A neutral O vacancy (next to 2 Ca and 4 Sr) in Sr3CaO4 (Pm-3m) (32-atom cell) was studied in HSE06 hybrid DFT, where its average outward displacement of the defect's nearest neighbors equals 0.070 Å and its maximum host-atom displacement equals 0.127 Å. A neutral Ag-on-Ru antisite in RuAgSn4 (Fmmm) (24-atom cell) was studied in r2SCAN meta-GGA, where its average outward displacement of the defect's nearest neighbors equals 0.082 Å and its maximum host-atom displacement equals 0.126 Å. A neutral Ni-on-Zr antisite (10-fold site) in Zr3Ni4Sb2As2 (#42) (supercell size: 33 atoms) was studied in r2SCAN meta-GGA, where its average outward displacement of the defect's nearest neighbors equals -0.063 Å and its maximum host-atom displacement equals 0.124 Å. Within r2SCAN meta-GGA, a neutral Te vacancy in K5AuO2Te (#123) (supercell size: 36 atoms) is found to have an average outward displacement of the defect's nearest neighbors of 0.068 Å and a maximum host-atom displacement of 0.105 Å. A neutral As vacancy (site 1 of 6) in InAl3PAs3 (#156) (supercell size: 48 atoms) was studied in r2SCAN meta-GGA, where its average outward displacement of the defect's nearest neighbors equals -0.353 Å and its maximum host-atom displacement equals 1.128 Å. A neutral Ir vacancy in CaTiIr2Ge (#119) (supercell size: 25 atoms) was studied in r2SCAN meta-GGA, where its average outward displacement of the defect's nearest neighbors equals 0.017 Å and its maximum host-atom displacement equals 0.164 Å. Within DFT (PBEsol), a neutral Si-on-Ge antisite (3-fold site) in Pt3Pd3Ge2Si (P3) (27-atom cell) is found to have an average outward displacement of the defect's nearest neighbors of -0.070 Å and a maximum host-atom displacement of 0.095 Å. Within DFT (PBEsol), a neutral Fe-on-Ni antisite (next to 4 B, 1 Fe and 10 Ni) in FeNi3B2 (C2) (36-atom cell) is found to have an average outward displacement of the defect's nearest neighbors of -0.005 Å and a maximum host-atom displacement of 0.044 Å. A neutral Ti vacancy in Ti2Ir (#139) (supercell size: 27 atoms) was studied in r2SCAN meta-GGA, where its average outward displacement of the defect's nearest neighbors equals 0.002 Å and its maximum host-atom displacement equals 0.099 Å. A neutral Si vacancy in Y2Pt5Si2 (#123) (supercell size: 36 atoms) was studied in r2SCAN meta-GGA, where its average outward displacement of the defect's nearest neighbors equals -0.079 Å and its maximum host-atom displacement equals 0.110 Å. Within r2SCAN meta-GGA, a neutral Ga vacancy (site 2 of 3) in Ca2Rh3NiGa4 (P-4m2) (30-atom cell) is found to have an average outward displacement of the defect's nearest neighbors of -0.182 Å and a maximum host-atom displacement of 0.183 Å. A neutral Al vacancy (next to 9 Al and 3 Cu) in CoCuAl3 (R3m) (35-atom cell) was studied in DFT (PBEsol), where its average outward displacement of the defect's nearest neighbors equals -0.036 Å and its maximum host-atom displacement equals 0.068 Å. A neutral Sn-on-Sr antisite in SrSnSeTe (#25) (supercell size: 32 atoms) was studied in r2SCAN meta-GGA, where its average outward displacement of the defect's nearest neighbors equals -0.055 Å and its maximum host-atom displacement equals 0.066 Å. Within r2SCAN meta-GGA, a neutral Sc vacancy in ScSnO2 (#166) (supercell size: 28 atoms) is found to have an average outward displacement of the defect's nearest neighbors of 0.323 Å and a maximum host-atom displacement of 0.323 Å. Within r2SCAN meta-GGA, a neutral As-on-Ga antisite (next to 2 P and 2 Sb) in Ga4P2AsSb (#115) (supercell size: 32 atoms) is found to have an average outward displacement of the defect's nearest neighbors of 0.121 Å and a maximum host-atom displacement of 0.175 Å. Within r2SCAN meta-GGA, a neutral Sc-on-Pt antisite in ScPt2Zn (P63/mmc) (32-atom cell) is found to have an average outward displacement of the defect's nearest neighbors of 0.059 Å and a maximum host-atom displacement of 0.267 Å. Within r2SCAN meta-GGA, a neutral Mo vacancy (site 5 of 5) in Mo12PtSi3 (#47) (supercell size: 32 atoms) is found to have an average outward displacement of the defect's nearest neighbors of -0.027 Å and a maximum host-atom displacement of 0.164 Å. A neutral Cd vacancy (site 3 of 6) in Cd6S5Se (#8) (supercell size: 36 atoms) was studied in r2SCAN meta-GGA, where its average outward displacement of the defect's nearest neighbors equals -0.094 Å and its maximum host-atom displacement equals 0.212 Å. A neutral Au vacancy (site 1 of 3) in Sr2Au4InSi3 (#115) (supercell size: 30 atoms) was studied in r2SCAN meta-GGA, where its average outward displacement of the defect's nearest neighbors equals 0.062 Å and its maximum host-atom displacement equals 0.216 Å. Within r2SCAN meta-GGA, a neutral Sr vacancy in SrPtAl2 (#166) (supercell size: 32 atoms) is found to have an average outward displacement of the defect's nearest neighbors of 0.026 Å and a maximum host-atom displacement of 0.221 Å. Within r2SCAN meta-GGA, a neutral Cu-on-Ag antisite (site 1 of 2) in Au12Ag3Cu (#123) (supercell size: 32 atoms) is found to have an average outward displacement of the defect's nearest neighbors of -0.042 Å and a maximum host-atom displacement of 0.065 Å. A neutral Ge vacancy in Cu2ZnGeS2Te2 (Fmm2) (32-atom cell) was studied in r2SCAN meta-GGA, where its average outward displacement of the defect's nearest neighbors equals -0.074 Å and its maximum host-atom displacement equals 0.342 Å. Within r2SCAN meta-GGA, a neutral C vacancy (site 6 of 7) in Hf4Nb2TiC7 (#44) (supercell size: 28 atoms) is found to have an average outward displacement of the defect's nearest neighbors of 0.105 Å and a maximum host-atom displacement of 0.161 Å. Within r2SCAN+D3(BJ), a neutral Se vacancy (next to 1 Hf and 2 Zr) in Hf3ZrS6Se2 (Pm) (24-atom cell) is found to have an average outward displacement of the defect's nearest neighbors of 0.049 Å and a maximum host-atom displacement of 0.102 Å. A neutral Y-on-Al antisite in MgYScAl (#216) (supercell size: 32 atoms) was studied in r2SCAN meta-GGA, where its average outward displacement of the defect's nearest neighbors equals 0.074 Å and its maximum host-atom displacement equals 0.184 Å. A neutral Th-on-In antisite in Th2Pd2In (#127) (supercell size: 30 atoms) was studied in r2SCAN meta-GGA, where its average outward displacement of the defect's nearest neighbors equals 0.033 Å and its maximum host-atom displacement equals 0.213 Å. A neutral Mg vacancy (next to 5 Al, 5 Mg and 2 Sr) in SrMg7Al5 (#8) (supercell size: 26 atoms) was studied in r2SCAN meta-GGA, where its average outward displacement of the defect's nearest neighbors equals -0.035 Å and its maximum host-atom displacement equals 0.065 Å. A neutral In vacancy (site 2 of 3) in In6P2As3Sb (#115) (supercell size: 24 atoms) was studied in r2SCAN meta-GGA, where its average outward displacement of the defect's nearest neighbors equals -0.499 Å and its maximum host-atom displacement equals 1.092 Å. A neutral N vacancy (next to 2 Ti and 4 W) in TiW3N4 (#44) (supercell size: 32 atoms) was studied in r2SCAN meta-GGA, where its average outward displacement of the defect's nearest neighbors equals -0.009 Å and its maximum host-atom displacement equals 0.073 Å. Within r2SCAN+D3(BJ), a neutral S vacancy (site 4 of 10) in NbTi2Mo2S10 (#8) (supercell size: 30 atoms) is found to have an average outward displacement of the defect's nearest neighbors of 0.247 Å and a maximum host-atom displacement of 0.601 Å. Within r2SCAN meta-GGA, a neutral Pd vacancy (10-fold site) in BaPt4Pd8 (C2/m) (26-atom cell) is found to have an average outward displacement of the defect's nearest neighbors of -0.024 Å and a maximum host-atom displacement of 0.183 Å. A neutral Mo-on-W antisite (site 2 of 2) in W3MoSi8 (P4/mmm) (48-atom cell) was studied in r2SCAN meta-GGA, where its average outward displacement of the defect's nearest neighbors equals -0.002 Å and its maximum host-atom displacement equals 0.002 Å.